[MACE-MPA-0 (machine-learned potential)] Mg₃Y₆Cu₂Ni (space group Cmmm): shear modulus (Hill average) = 24.47 GPa, Young's modulus (Hill average) = 63.31 GPa, highest zone-centre vibration of the computed cell = 209.7 cm⁻¹, energy of mixing from MgY2Cu and MgY2Ni in the P4/mmm structure = -1.097 meV/atom, Poisson's ratio (Hill average) = 0.294, longitudinal speed of sound in a polycrystal = 4.287 km/s
[MACE-MPA-0 (machine-learned potential)] AlGa₃GeSb₂Te (space group Cm): shear modulus (Hill average) = 23.64 GPa, Young's modulus (Hill average) = 60.98 GPa, highest zone-centre vibration of the computed cell = 304.0 cm⁻¹, energy of mixing from Ga4GeSb2Te and Al4GeSb2Te in the I-42m structure = -3.125 meV/atom, Poisson's ratio (Hill average) = 0.290, longitudinal speed of sound in a polycrystal = 4.024 km/s
[MACE-MPA-0 (machine-learned potential)] Ta₄CuAg₃Al₄ (space group P2/m): shear modulus (Hill average) = 80.35 GPa, Young's modulus (Hill average) = 207.0 GPa, highest zone-centre vibration of the computed cell = 423.9 cm⁻¹, energy of mixing from TaCuAl and TaAgAl in the Imma structure = 7.858 meV/atom, Poisson's ratio (Hill average) = 0.288, longitudinal speed of sound in a polycrystal = 5.045 km/s
[MEAM (force field)] Pt₃Cu₂ (space group R3̄m): shear modulus (Hill average) = 55.36 GPa, Young's modulus (Hill average) = 152.7 GPa, elastic constant C11 = 339.7 GPa, elastic constant C12 = 193.0 GPa, elastic constant C13 = 161.4 GPa, elastic constant C33 = 234.6 GPa
[PET-OMat-S (machine-learned potential)] GaSi₂Ge (space group R3m): shear modulus (Hill average) = 16.29 GPa, Young's modulus (Hill average) = 44.96 GPa, elastic constant C11 = 84.06 GPa, elastic constant C12 = 42.87 GPa, elastic constant C13 = 56.82 GPa, elastic constant C33 = 84.44 GPa
[PET-OMat-S (machine-learned potential)] TiTa₂W₃N₆ (space group P3m1): shear modulus (Hill average) = 169.3 GPa, Young's modulus (Hill average) = 432.8 GPa, elastic constant C11 = 584.4 GPa, elastic constant C12 = 177.8 GPa, elastic constant C13 = 199.3 GPa, elastic constant C33 = 608.9 GPa
[PET-OMAD-S (machine-learned potential)] HfZr3C (space group Pm-3m): shear modulus (Hill average) = 57.42 GPa, Young's modulus (Hill average) = 149.3 GPa, elastic constant C11 = 211.7 GPa, elastic constant C12 = 81.24 GPa, elastic constant C44 = 52.73 GPa, Poisson's ratio (Hill average) = 0.300
[PET-OMAD-S (machine-learned potential)] LiRhIn₂ (space group Fm3̄m): shear modulus (Hill average) = 37.94 GPa, Young's modulus (Hill average) = 100.8 GPa, elastic constant C11 = 118.5 GPa, elastic constant C12 = 87.44 GPa, elastic constant C44 = 67.98 GPa, Poisson's ratio (Hill average) = 0.328
[PBEsol] ordered Hg₀.₄Zn₀.₆S₀.₂Se₀.₈ (space group R3m): shear modulus (Hill average) = 21.06 GPa, Young's modulus (Hill average) = 56.57 GPa, elastic constant C11 = 91.17 GPa, elastic constant C12 = 43.66 GPa, elastic constant C13 = 41.05 GPa, elastic constant C33 = 108.8 GPa
[SevenNet-l3i5 (machine-learned potential)] K₂PI₅ (space group I4mm): shear modulus (Hill average) = 4.56 GPa, Young's modulus (Hill average) = 11.77 GPa, elastic constant C11 = 17.05 GPa, elastic constant C12 = 4.95 GPa, elastic constant C13 = 6.59 GPa, elastic constant C33 = 14.08 GPa
[PET-OMAD-S (machine-learned potential)] Ge₃PbC₄ (space group Pm) (remark: doubtful: the cell is unstable against strain in DFT): shear modulus (Hill average) = 27.71 GPa, Young's modulus (Hill average) = 73.75 GPa, Poisson's ratio (Hill average) = 0.331, longitudinal speed of sound in a polycrystal = 4.026 km/s, transverse speed of sound in a polycrystal = 2.025 km/s, elastic Debye temperature = 277.0 K
[PBEsol] Ba₂SrTi₃O₉ (space group P3m1): shear modulus (Hill average) = 60.45 GPa, Young's modulus (Hill average) = 157.5 GPa, elastic constant C11 = 279.6 GPa, elastic constant C12 = 87.70 GPa, elastic constant C13 = 52.71 GPa
[PET-OMAD-S (machine-learned potential)] SrPt₃Ga₂ (space group P6/mmm): shear modulus (Hill average) = 63.97 GPa, Young's modulus (Hill average) = 165.6 GPa, elastic constant C11 = 209.8 GPa, elastic constant C12 = 79.67 GPa, elastic constant C13 = 92.03 GPa, elastic constant C33 = 269.3 GPa
[r2SCAN] ordered InP₀.₂₅As₀.₅Sb₀.₂₅ (space group P4̄m2): shear modulus (Hill average) = 27.17 GPa, Young's modulus (Hill average) = 70.00 GPa, elastic constant C11 = 96.99 GPa, elastic constant C12 = 26.76 GPa, elastic constant C13 = 42.85 GPa, elastic constant C33 = 77.22 GPa
[SevenNet-l3i5 (machine-learned potential)] V₂WNb₂ (space group R3̄m): shear modulus (Hill average) = 34.59 GPa, Young's modulus (Hill average) = 98.20 GPa, elastic constant C11 = 252.2 GPa, elastic constant C12 = 181.2 GPa, elastic constant C13 = 184.9 GPa, elastic constant C33 = 228.3 GPa
[PET-MAD-S 1.6 (machine-learned potential)] ordered LaRuGe₀.₅Si₀.₅ (space group P4mm): shear modulus (Hill average) = 35.50 GPa, Young's modulus (Hill average) = 88.40 GPa, elastic constant C11 = 139.8 GPa, elastic constant C12 = 61.54 GPa, elastic constant C13 = 27.12 GPa, elastic constant C33 = 64.00 GPa
[PET-MAD-S 1.6 (machine-learned potential)] HfPt2Zn (space group P4/mmm): shear modulus (Hill average) = 56.98 GPa, Young's modulus (Hill average) = 154.8 GPa, elastic constant C11 = 245.0 GPa, elastic constant C12 = 128.6 GPa, elastic constant C13 = 158.8 GPa, elastic constant C33 = 266.7 GPa
[MACE-MPA-0 (machine-learned potential)] TiWN (space group P31m): shear modulus (Hill average) = 87.59 GPa, Young's modulus (Hill average) = 231.9 GPa, elastic constant C11 = 342.3 GPa, elastic constant C12 = 173.7 GPa, elastic constant C13 = 147.4 GPa, elastic constant C33 = 352.8 GPa
[r2SCAN] B₂PSb (space group R3m): shear modulus (Hill average) = 115.0 GPa, Young's modulus (Hill average) = 265.7 GPa, elastic constant C11 = 285.6 GPa, elastic constant C12 = 51.00 GPa, elastic constant C13 = 38.47 GPa
[SevenNet-l3i5+D3(BJ) (machine-learned potential)] MgZnHfO₄ (space group Cm): shear modulus (Hill average) = 49.04 GPa, Young's modulus (Hill average) = 132.3 GPa, highest zone-centre vibration of the computed cell = 720.6 cm⁻¹, energy of mixing from Zn2HfO4 and Mg2HfO4 in the C2/m structure = 5.843 meV/atom, Poisson's ratio (Hill average) = 0.349, longitudinal speed of sound in a polycrystal = 5.899 km/s
[PBEsol] CaTa2O6 (space group C2/m): shear modulus (Hill average) = 53.81 GPa, Young's modulus (Hill average) = 137.8 GPa, highest zone-centre vibration of the computed cell = 846.3 cm⁻¹, Poisson's ratio (Hill average) = 0.280, longitudinal speed of sound in a polycrystal = 5.128 km/s, transverse speed of sound in a polycrystal = 2.834 km/s
[EAM (force field)] Ta₃WMo₂ (space group P4/mmm): shear modulus (Hill average) = 91.95 GPa, Young's modulus (Hill average) = 242.8 GPa, elastic constant C11 = 324.6 GPa, elastic constant C12 = 174.8 GPa, elastic constant C13 = 175.4 GPa, elastic constant C33 = 325.6 GPa
[SevenNet-0 (machine-learned potential)] Ir₂ZnSi (space group P4/mmm): shear modulus (Hill average) = 47.52 GPa, Young's modulus (Hill average) = 135.1 GPa, elastic constant C11 = 336.9 GPa, elastic constant C12 = 226.2 GPa, elastic constant C13 = 273.4 GPa, elastic constant C33 = 393.7 GPa
[PBEsol] ordered NaCaAs₀.₇₅P₀.₂₅ (space group P4̄3m): shear modulus (Hill average) = 22.84 GPa, Young's modulus (Hill average) = 56.68 GPa, highest zone-centre vibration of the computed cell = 244.7 cm⁻¹, energy of mixing from NaCaP and NaCaAs in the F-43m structure = 1.393 meV/atom, Poisson's ratio (Hill average) = 0.241, longitudinal speed of sound in a polycrystal = 5.031 km/s
[PET-OMat-S+D3(BJ) (machine-learned potential)] TlInCl4Br2 (space group P1): shear modulus (Hill average) = 6.88 GPa, Young's modulus (Hill average) = 17.58 GPa, highest zone-centre vibration of the computed cell = 249.2 cm⁻¹, energy of mixing from TlCl2Br and InCl2Br in the Cm structure = -0.277 meV/atom, Poisson's ratio (Hill average) = 0.278
[PBEsol] Cd₅Hg₂S₆Se (space group Imm2): shear modulus (Hill average) = 16.67 GPa, Young's modulus (Hill average) = 45.75 GPa, Poisson's ratio (Hill average) = 0.372, longitudinal speed of sound in a polycrystal = 3.766 km/s, transverse speed of sound in a polycrystal = 1.699 km/s
[PBEsol] BaGaSb (space group P3m1): shear modulus (Hill average) = 21.61 GPa, Young's modulus (Hill average) = 54.69 GPa, elastic constant C11 = 71.45 GPa, elastic constant C12 = 20.70 GPa, elastic constant C13 = 29.46 GPa, elastic constant C33 = 49.89 GPa
[PET-OMAD-S (machine-learned potential)] LaScMo₁₀ (space group I4/mmm): shear modulus (Hill average) = 68.91 GPa, Young's modulus (Hill average) = 181.9 GPa, highest zone-centre vibration of the computed cell = 250.0 cm⁻¹, energy of mixing from ScMo5 and LaMo5 in the P4/mmm structure = 32.23 meV/atom, Poisson's ratio (Hill average) = 0.320, longitudinal speed of sound in a polycrystal = 5.224 km/s
[PET-MAD-S 1.6 (machine-learned potential)] LuInGa (space group P6̄m2): shear modulus (Hill average) = 21.64 GPa, Young's modulus (Hill average) = 58.46 GPa, Poisson's ratio (Hill average) = 0.351, longitudinal speed of sound in a polycrystal = 3.176 km/s, transverse speed of sound in a polycrystal = 1.523 km/s, elastic Debye temperature = 183.8 K
[PBEsol] rock-salt CaSe (space group Fm3̄m): shear modulus (Hill average) = 34.85 GPa, Young's modulus (Hill average) = 85.54 GPa, elastic constant C11 = 118.8 GPa, elastic constant C12 = 18.96 GPa, elastic constant C44 = 27.31 GPa, highest zone-centre vibration of the computed cell = 198.5 cm⁻¹
[PET-MAD-S 1.6 (machine-learned potential)] InBN₂ (space group P4̄m2): shear modulus (Hill average) = 100.6 GPa, Young's modulus (Hill average) = 262.0 GPa, elastic constant C11 = 386.7 GPa, elastic constant C12 = 72.41 GPa, elastic constant C13 = 164.7 GPa, elastic constant C33 = 445.5 GPa
[PET-OMAD-S (machine-learned potential)] ordered LaP₀.₅As₀.₅ (space group R3̄m): shear modulus (Hill average) = 15.94 GPa, Young's modulus (Hill average) = 44.48 GPa, elastic constant C11 = 96.07 GPa, elastic constant C12 = 46.74 GPa, elastic constant C13 = 68.86 GPa, elastic constant C33 = 79.58 GPa